Relaxed structures from a DFT study of these cases:
- Sn on Ga's site with added F near the interface of amorphous HfO2 on amorphous InGaZnO4
- Sn on Ga's site near the interface of amorphous HfO2 on amorphous InGaZnO4

They can include metastable forms and reference structures, such as a clean host or a free molecule. Learned potentials proposed many of the starting structures, and made any amorphous part.

A periodic cell (FGa19Hf40In20O160SnZn20, charge +1, net moment 1 μB), relaxed in r2SCAN:
261
Lattice="11 0 0 0 11 0 0 0 26.3517" pbc="T T T"
O 7.874 1.02 0.058
O 6.065 8.395 0.089
In 1.724 9.325 0.222
O 4.374 5.717 0.441
O 5.186 0.092 0.463
Ga 0.869 4.356 0.724
O 3.434 8.273 0.673
In 9.518 2.183 0.888
O 10.37 5.607 0.88
Zn 5.219 2.036 0.995
O 0.209 7.977 1.115
O 7.61 9.781 1.539
Zn 6.978 7.5 1.585
O 7.176 5.428 1.694
In 4.831 9.571 1.811
In 9.702 9.591 1.841
O 0.754 10.304 1.84
In 1.879 1.053 1.915
Zn 7.254 0.606 2.024
O 0.767 2.861 1.995
O 1.837 5.386 1.989
O 3.662 2.154 2.197
Ga 8.993 5.519 2.229
In 3.638 6.603 2.22
O 6.66 2.432 2.312
O 8.784 7.473 2.274
Ga 0.65 6.79 2.472
O 9.253 0.839 2.611
O 9.227 3.668 2.641
O 5.364 7.759 2.772
O 3.209 10.447 2.841
Zn 2.933 3.777 2.879
Zn 6.196 4.202 2.911
O 1.982 7.84 3.135
O 4.503 4.868 3.445
O 5.857 10.895 3.351
O 10.447 5.949 3.631
Ga 1.616 9.626 3.576
Zn 4.221 0.938 3.718
In 0.099 3.865 3.795
Zn 8.159 2.45 3.85
O 10.332 9.302 3.908
O 1.229 0.618 4.09
O 7.669 6.003 4.512
In 9.122 7.622 4.501
In 10.193 0.383 4.578
O 1.99 4.005 4.575
In 5.792 7.204 4.744
Ga 6.845 10.4 4.796
O 3.676 6.815 4.919
O 6.746 3.282 4.986
O 7.295 8.674 4.957
O 8.164 0.705 5.188
O 10.172 2.627 5.166
O 3.718 1.739 5.386
O 2.065 9.432 5.444
In 3.657 4.797 5.528
Ga 7.258 4.812 5.857
Zn 5.413 2.172 6.044
In 2.017 0.623 6.1
Ga 2.999 7.993 6.11
O 5.952 0.111 6.256
O 5.638 5.603 6.287
O 9.924 7.526 6.454
O 10.961 10.756 6.472
O 4.761 8.472 6.676
Zn 0.407 8.809 6.722
Ga 10.603 3.033 6.916
Ga 7.719 0.973 7.055
O 0.082 4.752 7.318
O 8.335 4.863 7.351
O 1.827 7.402 7.383
Ga 4.884 10.151 7.421
O 3.295 4.446 7.545
Ga 9.761 6.064 7.509
O 0.972 1.922 7.603
O 6.443 2.243 7.684
Zn 5.581 6.964 7.687
O 3.161 10.744 7.728
O 9.165 2.163 7.756
Zn 1.742 5.563 8.026
O 8.476 10.569 7.969
In 10.388 0.377 8.427
O 7.21 7.245 8.649
O 0.647 9.542 8.776
In 7.768 3.463 8.909
O 5.811 10.444 8.944
Zn 1.989 2.293 9.155
Ga 4.2 4.522 9.232
O 4.508 6.443 9.183
In 7.558 9.186 9.171
O 10.27 6.569 9.254
Ga 2.422 10.023 9.294
Zn 5.439 1.357 9.395
O 3.909 2.659 9.555
Ga 10.893 8.25 9.862
O 6.086 4.505 9.975
O 2.414 5.36 10.033
O 3.692 8.928 10.062
O 2.033 0.487 10.28
O 7.06 1.997 10.288
O 9.985 0.921 10.386
Ga 3.181 7.115 10.42
O 9.3 8.956 10.435
In 6.334 6.618 10.537
O 9.001 3.943 10.581
Ga 9.648 5.658 10.755
O 1.319 2.776 10.942
O 1.348 7.789 10.912
O 6.553 8.77 11.032
O 4.933 0.597 11.202
Ga 4.968 9.75 11.264
In 8.193 0.682 11.35
Zn 0.525 0.542 11.522
In 3.319 1.851 11.574
Ga 1.729 4.429 11.595
O 8.213 6.432 11.592
Zn 6.728 3.4 11.696
O 4.511 6.805 11.803
O 0.026 5.188 11.89
O 3.502 3.974 12.126
In 9.883 3.202 12.416
In 8.713 8.481 12.427
F 2.606 9.65 12.37
O 10.897 9.883 12.506
O 7.883 2.184 12.891
Ga 4.434 5.329 12.874
Sn 1.153 8.384 12.891
O 8.055 10.507 13.004
O 6.171 4.603 13.115
O 4.978 9.815 13.137
O 10.793 1.52 13.162
O 2.749 1.122 13.415
O 10.451 7.39 13.354
O 2.119 6.656 13.451
O 1.188 3.867 13.613
Zn 7.831 5.769 13.661
O 7.509 7.641 13.866
O 9.435 4.562 13.972
Zn 5.932 8.499 13.998
Zn 10.088 10.792 13.957
Hf 0.282 5.653 14.152
Zn 3.469 10.416 14.172
Hf 1.404 2.084 14.507
Hf 7.307 0.986 14.623
O 4.308 5.579 14.724
O 1.875 8.82 14.809
O 5.576 2.264 15.077
Hf 3.067 7.164 15.35
Hf 5.683 4.252 15.381
O 8.812 10.875 15.42
O 0.546 0.277 15.5
O 4.799 8.27 15.518
O 7.376 5.173 15.614
O 8.342 2.36 15.713
O 1.691 5.685 15.84
O 6.008 10.847 15.791
O 2.809 2.627 15.911
O 0.004 2.775 15.942
O 10.23 5.975 15.907
O 3.22 10.797 16.072
Hf 9.187 4.252 16.18
Hf 9.886 1.148 16.568
Hf 4.465 1.274 16.565
Hf 1.288 9.748 16.709
O 7.536 7.854 16.929
O 10.803 8.248 17.119
Hf 6.016 9.169 17.074
O 2.422 7.857 17.193
O 5.395 4.342 17.323
Hf 0.599 6.405 17.448
Hf 1.727 3.328 17.54
O 10.872 4.33 17.687
O 10.32 10.583 17.805
O 5.842 1.531 18.046
O 8.3 4.609 17.952
O 5.146 7.524 18.048
Hf 6.774 6.114 18.14
Hf 9.022 8.69 18.132
O 9.263 1.936 18.325
O 3.442 2.291 18.313
O 7.545 10.103 18.329
O 2.128 10.271 18.394
O 2.102 5.141 18.573
O 4.9 10.072 18.582
O 0.963 1.941 18.702
Hf 3.502 8.531 19.045
Hf 5.214 3.268 19.162
Hf 9.79 3.727 19.303
O 10.58 6.184 19.321
O 8.13 7.167 19.253
Hf 6.273 0.3 19.738
Hf 9.817 0.398 19.676
Hf 2.562 0.832 19.724
O 5.825 5.314 19.705
O 1.652 7.779 19.728
O 9.98 9.088 19.932
O 6.823 2.526 20.196
O 4.552 1.292 20.411
Hf 1.365 5.773 20.38
O 8.618 4.746 20.532
O 2.969 9.934 20.65
O 8.13 0.078 20.73
O 0.575 0.191 20.683
O 0.379 4.056 20.724
O 4.247 7.626 20.696
O 9.711 2.169 20.788
O 4.152 3.853 20.796
Hf 9.249 6.631 20.944
Hf 0.796 9.122 21.074
O 2.27 2.042 21.389
O 5.988 9.963 21.467
Hf 4.658 5.74 21.587
Hf 7.509 3.571 21.772
O 0.137 7.044 21.766
Hf 0.387 2.275 21.902
O 7.928 7.828 21.863
O 2.529 5.934 21.992
Hf 4.114 2.354 22.331
O 6.496 5.234 22.285
Hf 4.181 9.235 22.279
Hf 7.906 9.783 22.344
O 10.085 9.584 22.548
O 2.082 8.684 22.63
O 4.005 0.237 22.851
O 6.149 2.431 22.897
O 8.932 5.616 22.865
O 5.091 7.402 23.116
O 4.146 4.305 23.214
O 8.696 2.911 23.278
O 0.608 0.836 23.466
O 0.401 3.427 23.543
Hf 1.518 6.958 23.463
Hf 7.235 6.74 23.573
O 8.504 0.14 23.968
O 7.274 8.783 24.086
O 3.258 2.142 24.308
Hf 9.678 4.425 24.376
Hf 10.383 10.439 24.368
O 3.955 9.275 24.527
O 6.109 0.308 24.561
Hf 7.298 1.99 24.582
O 0.073 6.032 24.607
O 2.94 6.335 24.709
Hf 4.111 0.254 24.873
O 5.886 5.833 24.891
O 0.588 8.642 24.883
Hf 1.196 2.071 25.023
Hf 3.993 4.347 25.18
O 8.473 6.347 25.264
Hf 4.564 7.41 25.326
O 5.567 3.065 25.73
O 8.239 3.582 25.654
Hf 7.249 10.016 25.765
O 10.773 0.815 25.923
O 10.742 3.35 25.937
Hf 10.137 7.287 25.874
O 9.282 9.271 25.906
O 2.256 3.697 26.024
O 2.369 0.401 26.115
Zn 6.837 4.817 26.251

A periodic cell (FGa19Hf40In20O160SnZn20, charge +2), relaxed in r2SCAN:
261
Lattice="11 0 0 0 11 0 0 0 26.3517" pbc="T T T"
O 7.848 1.005 0.088
O 6.059 8.38 0.113
In 1.73 9.3 0.227
O 4.402 5.699 0.44
O 5.189 0.081 0.455
Ga 0.89 4.345 0.716
O 3.444 8.251 0.67
In 9.512 2.183 0.877
O 10.384 5.595 0.895
Zn 5.229 2.03 0.984
O 0.212 7.965 1.121
Zn 6.996 7.509 1.601
O 7.605 9.771 1.563
O 7.186 5.419 1.704
In 4.841 9.559 1.807
In 9.719 9.586 1.843
O 0.774 10.293 1.847
In 1.893 1.048 1.899
Zn 7.257 0.6 2.034
O 0.795 2.865 1.999
O 1.864 5.383 1.977
O 3.678 2.154 2.19
Ga 9.008 5.51 2.243
In 3.658 6.599 2.229
O 6.669 2.424 2.316
O 8.794 7.464 2.28
Ga 0.67 6.78 2.471
O 9.256 0.831 2.608
O 9.241 3.658 2.642
O 5.381 7.755 2.783
O 3.232 10.448 2.834
Zn 2.952 3.769 2.894
Zn 6.21 4.195 2.931
O 2.001 7.835 3.136
O 5.882 10.9 3.366
O 4.518 4.872 3.461
O 10.464 5.946 3.634
Ga 1.645 9.625 3.575
Zn 4.237 0.942 3.708
In 0.122 3.862 3.791
Zn 8.193 2.45 3.866
O 10.337 9.301 3.909
O 1.248 0.623 4.084
O 7.685 6.004 4.515
In 9.141 7.623 4.514
In 10.215 0.38 4.577
O 2.009 4.015 4.586
In 5.814 7.208 4.759
Ga 6.86 10.403 4.823
O 3.703 6.841 4.939
O 6.768 3.288 4.987
O 7.311 8.677 4.971
O 8.184 0.71 5.196
O 10.191 2.637 5.166
O 3.75 1.74 5.382
O 2.105 9.452 5.438
In 3.658 4.828 5.552
Ga 7.278 4.82 5.866
Zn 5.441 2.173 6.041
In 2.048 0.625 6.091
Ga 3.032 8.023 6.131
O 5.995 0.103 6.311
O 5.658 5.609 6.307
O 9.938 7.54 6.466
O 10.988 10.755 6.471
O 4.789 8.478 6.73
Zn 0.426 8.816 6.742
Ga 10.635 3.062 6.912
Ga 7.758 0.99 7.063
O 0.101 4.774 7.361
O 8.364 4.874 7.353
O 1.845 7.449 7.395
Ga 9.777 6.09 7.536
Ga 4.92 10.154 7.48
O 1.006 1.939 7.581
O 3.306 4.554 7.58
O 9.194 2.178 7.741
O 6.464 2.26 7.69
Zn 5.602 6.96 7.717
O 3.195 10.758 7.733
O 8.501 10.591 7.997
Zn 1.74 5.631 8.085
In 10.429 0.401 8.416
O 7.264 7.229 8.642
O 0.666 9.567 8.801
In 7.824 3.486 8.914
O 5.828 10.443 9.04
Zn 2.01 2.332 9.134
In 7.637 9.162 9.168
Ga 4.205 4.58 9.27
O 4.571 6.5 9.284
O 10.309 6.619 9.275
Ga 2.435 10.05 9.294
Zn 5.496 1.461 9.359
O 3.927 2.715 9.515
Ga 10.929 8.298 9.928
O 6.109 4.492 10.001
O 2.458 5.443 10.092
O 3.716 8.995 10.102
O 2.103 0.524 10.282
O 7.159 1.986 10.255
O 10.077 0.958 10.367
In 6.39 6.598 10.543
Ga 3.232 7.193 10.518
O 9.329 8.987 10.499
O 9.067 3.961 10.56
Ga 9.682 5.682 10.757
O 1.363 2.835 10.915
O 1.395 7.843 10.959
O 6.597 8.755 11.016
O 4.996 0.766 11.146
Ga 5.099 9.913 11.092
In 8.303 0.678 11.33
Zn 0.606 0.603 11.529
In 3.337 1.925 11.55
Ga 1.739 4.477 11.631
O 8.231 6.417 11.6
Zn 6.731 3.353 11.705
O 0.031 5.217 11.914
O 4.601 6.885 11.947
O 3.526 4.016 12.119
In 9.877 3.222 12.424
In 8.635 8.443 12.466
O 0.089 9.955 12.506
F 2.883 9.3 12.658
O 7.896 2.159 12.87
Ga 4.468 5.321 12.919
Sn 1.147 8.364 12.958
O 5.222 10.057 12.994
O 8.19 10.498 12.984
O 6.191 4.569 13.138
O 10.785 1.539 13.152
O 2.72 1.083 13.328
O 10.4 7.406 13.345
O 2.085 6.591 13.472
Zn 5.63 8.283 13.495
O 1.174 3.861 13.604
Zn 7.817 5.778 13.712
O 7.323 7.61 13.823
Zn 10.133 10.772 13.925
O 9.402 4.562 13.982
Zn 3.699 10.515 14.086
Hf 0.247 5.642 14.166
Hf 1.411 2.058 14.481
Hf 7.344 0.934 14.605
O 4.282 5.503 14.765
O 1.648 8.637 14.94
O 5.593 2.223 15.045
O 4.674 8.253 15.217
Hf 5.696 4.205 15.379
Hf 2.993 7.08 15.377
O 8.872 10.859 15.413
O 0.599 0.268 15.497
O 8.35 2.339 15.702
O 7.358 5.2 15.667
O 6.059 10.835 15.789
O 2.828 2.585 15.869
O 0.022 2.761 15.916
O 1.653 5.577 15.882
O 10.197 5.978 15.912
O 3.334 10.721 15.975
Hf 9.179 4.224 16.2
Hf 4.475 1.259 16.531
Hf 9.933 1.128 16.568
Hf 1.236 9.707 16.724
Hf 5.8 9.024 16.765
O 7.474 8.041 16.937
O 2.382 7.807 17.219
O 10.759 8.229 17.193
O 5.395 4.24 17.315
Hf 1.74 3.349 17.488
Hf 0.565 6.383 17.47
O 10.861 4.314 17.656
O 5.022 7.365 17.819
O 10.45 10.594 17.834
O 8.289 4.608 17.962
O 5.805 1.438 18.055
Hf 6.737 6.082 18.12
Hf 9.001 8.739 18.164
O 9.306 1.986 18.298
O 3.445 2.274 18.274
O 2.273 10.268 18.315
O 5.1 9.867 18.535
O 2.087 5.124 18.583
O 7.941 10.406 18.584
O 1.003 1.977 18.679
Hf 3.497 8.483 19.012
Hf 5.197 3.205 19.145
O 8.084 7.158 19.197
Hf 9.81 3.783 19.32
O 10.564 6.089 19.335
Hf 9.63 0.431 19.645
Hf 2.522 0.828 19.681
O 5.811 5.285 19.675
O 1.628 7.761 19.722
Hf 6.285 0.226 19.762
O 9.937 8.877 20.006
O 6.813 2.48 20.164
O 4.526 1.244 20.378
Hf 1.367 5.748 20.397
O 0.471 0.152 20.611
O 8.604 4.775 20.552
O 4.251 7.577 20.648
O 2.953 9.906 20.616
O 0.402 4.016 20.746
O 9.645 2.208 20.777
O 4.144 3.813 20.781
O 8.083 0.163 20.946
Hf 9.241 6.692 20.914
Hf 0.759 9.105 21.062
O 2.243 1.976 21.392
O 5.959 9.9 21.452
Hf 4.664 5.699 21.573
Hf 7.526 3.504 21.73
O 0.142 7.001 21.776
Hf 0.353 2.22 21.877
O 7.87 7.809 21.864
O 2.544 5.919 22
Hf 4.154 9.197 22.244
Hf 4.1 2.313 22.305
O 6.501 5.176 22.28
Hf 7.885 9.762 22.402
O 2.059 8.669 22.619
O 10.042 9.536 22.588
O 4.006 0.2 22.831
O 6.141 2.394 22.88
O 8.949 5.637 22.878
O 5.075 7.356 23.095
O 4.14 4.268 23.198
O 8.679 2.889 23.283
O 0.59 0.795 23.461
O 0.381 3.378 23.526
Hf 1.514 6.941 23.461
Hf 7.239 6.699 23.552
O 8.491 0.097 24.039
O 7.244 8.734 24.124
O 3.251 2.104 24.288
Hf 9.681 4.401 24.361
Hf 10.385 10.406 24.387
O 3.947 9.245 24.511
O 6.101 0.281 24.555
Hf 7.271 1.982 24.579
O 0.077 6.006 24.617
O 2.944 6.314 24.72
Hf 4.102 0.224 24.857
O 5.868 5.8 24.882
O 0.586 8.616 24.894
Hf 1.187 2.053 25.005
Hf 3.999 4.324 25.157
O 8.46 6.311 25.284
Hf 4.565 7.402 25.31
O 5.573 3.042 25.71
O 8.244 3.557 25.662
Hf 7.251 10.001 25.772
O 10.767 0.81 25.931
O 10.753 3.347 25.934
Hf 10.134 7.255 25.885
O 9.279 9.243 25.939
O 2.268 3.672 26.008
O 2.369 0.373 26.106
Zn 6.871 4.835 26.248

A periodic cell (FGa19Hf40In20O160SnZn20, charge +2), relaxed in r2SCAN:
261
Lattice="11 0 0 0 11 0 0 0 26.3517" pbc="T T T"
O 7.867 1.019 0.029
O 6.047 8.386 0.072
In 1.714 9.314 0.214
O 4.363 5.7 0.437
O 5.173 0.078 0.456
Ga 0.86 4.341 0.717
O 3.425 8.263 0.669
In 9.504 2.168 0.873
O 10.367 5.598 0.876
Zn 5.223 2.018 0.981
O 0.208 7.967 1.106
O 7.614 9.761 1.517
Zn 6.983 7.509 1.569
O 7.178 5.434 1.671
In 4.834 9.56 1.81
In 9.693 9.578 1.835
O 0.746 10.296 1.835
In 1.884 1.042 1.897
Zn 7.252 0.584 2.033
O 0.767 2.848 1.984
O 1.831 5.367 1.99
O 3.662 2.15 2.184
Ga 8.987 5.514 2.229
In 3.627 6.597 2.207
O 6.633 2.421 2.318
O 8.793 7.462 2.275
Ga 0.646 6.779 2.462
O 9.25 0.853 2.61
O 9.229 3.666 2.629
Zn 6.174 4.206 2.84
O 5.36 7.741 2.76
O 3.207 10.438 2.829
Zn 2.936 3.768 2.879
O 1.982 7.822 3.139
O 4.509 4.87 3.446
O 5.85 10.859 3.379
O 10.456 5.941 3.635
Ga 1.618 9.613 3.561
Zn 4.237 0.936 3.691
Zn 8.138 2.447 3.796
In 0.11 3.863 3.773
O 10.338 9.305 3.907
O 1.244 0.613 4.072
In 10.204 0.4 4.543
O 7.685 5.989 4.489
In 9.128 7.619 4.483
O 2 3.984 4.586
In 5.804 7.168 4.713
Ga 6.857 10.377 4.807
O 3.69 6.8 4.945
O 6.797 3.255 5.01
O 7.295 8.648 4.987
O 8.185 0.679 5.191
O 10.226 2.622 5.165
O 3.757 1.74 5.371
O 2.061 9.418 5.444
In 3.675 4.774 5.525
Ga 7.294 4.805 5.84
Zn 5.449 2.176 6.023
In 2.033 0.649 6.054
Ga 3.009 7.987 6.116
O 6.005 0.103 6.3
O 5.667 5.584 6.285
O 9.939 7.546 6.443
O 10.968 10.778 6.449
O 4.766 8.473 6.699
Zn 0.416 8.825 6.665
Ga 10.669 3.046 6.897
Ga 7.76 1.009 7.028
O 0.124 4.759 7.341
O 8.372 4.904 7.342
O 1.848 7.409 7.411
Ga 4.887 10.157 7.396
Ga 9.818 6.081 7.491
O 1.029 1.929 7.611
O 3.323 4.407 7.556
O 9.205 2.19 7.724
O 6.477 2.261 7.677
Zn 5.614 6.96 7.662
O 3.181 10.785 7.678
Zn 1.792 5.561 8.02
O 8.465 10.646 8.064
In 10.429 0.413 8.382
O 7.226 7.251 8.665
O 0.644 9.562 8.745
In 7.824 3.487 8.871
O 5.773 10.434 8.993
Zn 2.093 2.259 9.148
Ga 4.244 4.515 9.222
O 4.548 6.424 9.163
O 10.318 6.621 9.245
In 7.663 9.152 9.173
Ga 2.4 10.026 9.195
Zn 5.512 1.426 9.371
O 3.99 2.656 9.605
Ga 10.967 8.276 9.88
O 3.673 8.896 9.902
O 6.133 4.504 9.964
O 2.457 5.334 10.056
O 2.223 0.459 10.28
O 10.121 0.991 10.332
O 7.125 2.007 10.262
Ga 3.223 7.09 10.392
In 6.354 6.608 10.545
O 9.382 9.002 10.471
O 9.037 3.973 10.559
Ga 9.689 5.685 10.72
Ga 5.05 9.844 10.728
O 1.461 7.867 10.915
O 1.417 2.727 10.961
O 6.532 8.787 11.033
In 8.329 0.704 11.242
O 5.065 0.52 11.404
Zn 0.67 0.747 11.483
In 3.453 1.819 11.616
Zn 6.76 3.436 11.646
Ga 1.768 4.396 11.619
O 8.254 6.459 11.562
O 4.54 6.779 11.775
O 0.069 5.228 11.861
O 3.537 3.943 12.191
In 9.89 3.293 12.421
In 8.761 8.453 12.424
O 0.315 10.077 12.495
F 3.368 9.29 12.67
O 7.931 2.213 12.822
Ga 4.457 5.339 12.888
Sn 1.355 8.471 12.883
O 8.274 10.513 12.874
O 6.202 4.61 13.1
O 10.781 1.615 13.16
O 10.564 7.538 13.303
O 2.707 1.068 13.407
O 2.167 6.701 13.48
O 1.189 3.933 13.604
Zn 7.793 5.811 13.667
O 7.461 7.686 13.791
O 9.434 4.659 13.946
Zn 10.171 10.81 13.857
Zn 5.971 8.652 14.045
Hf 0.294 5.744 14.134
Zn 3.428 10.473 14.313
O 5.656 10.656 14.295
Hf 7.359 1.103 14.462
Hf 1.385 2.132 14.485
O 4.348 5.625 14.738
O 1.918 8.894 14.843
O 5.602 2.281 15.052
O 8.806 10.96 15.294
Hf 5.707 4.266 15.377
Hf 3.079 7.184 15.378
O 0.555 0.314 15.493
O 4.749 8.395 15.458
O 7.372 5.228 15.625
O 8.344 2.442 15.651
O 1.678 5.723 15.834
O 5.997 10.827 15.75
O 2.786 2.724 15.884
O 0.002 2.805 15.919
O 10.231 6.034 15.881
Hf 9.199 4.303 16.16
O 3.256 10.895 16.18
Hf 9.86 1.178 16.515
Hf 4.387 1.443 16.581
Hf 1.214 9.766 16.741
O 7.488 7.808 16.932
O 10.767 8.263 17.124
Hf 5.933 9.046 17.143
O 2.384 7.879 17.2
O 5.376 4.242 17.303
Hf 1.685 3.364 17.536
Hf 0.587 6.432 17.463
O 10.841 4.36 17.66
O 10.277 10.598 17.745
O 8.288 4.602 17.931
O 5.783 1.454 18.02
O 5.08 7.432 18.003
Hf 6.776 6.062 18.149
Hf 8.978 8.679 18.137
O 9.235 1.942 18.283
O 3.4 2.322 18.304
O 7.485 10.075 18.275
O 2.065 10.271 18.413
O 2.067 5.158 18.573
O 0.925 1.966 18.691
O 4.888 9.964 18.662
Hf 3.438 8.503 19.081
Hf 5.191 3.238 19.189
Hf 9.77 3.718 19.289
O 10.537 6.179 19.314
O 8.089 7.158 19.258
Hf 9.791 0.405 19.641
Hf 6.234 0.25 19.746
Hf 2.518 0.831 19.732
O 5.801 5.265 19.688
O 1.588 7.771 19.726
O 9.954 9.118 19.892
O 6.798 2.487 20.182
O 4.513 1.279 20.387
Hf 1.324 5.77 20.398
O 8.575 4.721 20.504
O 8.107 0.045 20.69
O 0.538 0.2 20.67
O 0.34 4.049 20.714
O 4.205 7.596 20.697
O 2.924 9.927 20.653
O 9.674 2.161 20.764
O 4.122 3.836 20.8
Hf 9.217 6.594 20.953
Hf 0.745 9.128 21.09
O 2.235 2.038 21.387
O 5.965 9.952 21.469
Hf 4.625 5.718 21.604
Hf 7.484 3.546 21.766
O 0.101 7.029 21.764
Hf 0.348 2.259 21.898
O 7.916 7.816 21.855
O 2.496 5.916 21.998
Hf 4.088 2.34 22.338
O 6.475 5.22 22.271
Hf 4.146 9.223 22.289
Hf 7.888 9.772 22.339
O 10.081 9.568 22.527
O 2.054 8.67 22.62
O 3.985 0.224 22.844
O 8.905 5.587 22.847
O 6.122 2.415 22.878
O 5.069 7.392 23.109
O 4.124 4.295 23.214
O 8.677 2.891 23.264
O 0.59 0.824 23.451
O 0.381 3.413 23.532
Hf 1.496 6.949 23.476
Hf 7.213 6.729 23.567
O 8.496 0.12 23.94
O 7.26 8.77 24.074
O 3.243 2.125 24.302
Hf 9.662 4.408 24.369
Hf 10.367 10.424 24.362
O 3.929 9.264 24.517
O 6.097 0.292 24.551
Hf 7.279 1.978 24.581
O 0.05 6.015 24.598
O 2.92 6.327 24.71
Hf 4.102 0.242 24.872
O 5.866 5.822 24.88
O 0.578 8.62 24.873
Hf 1.182 2.056 25.012
Hf 3.983 4.336 25.185
O 8.459 6.335 25.249
Hf 4.55 7.403 25.325
O 8.226 3.576 25.64
O 5.556 3.047 25.713
Hf 7.244 10.005 25.766
O 10.763 0.794 25.907
O 10.729 3.334 25.928
Hf 10.124 7.274 25.871
O 9.275 9.253 25.883
O 2.241 3.684 26.011
O 2.358 0.389 26.106
Zn 6.845 4.828 26.23
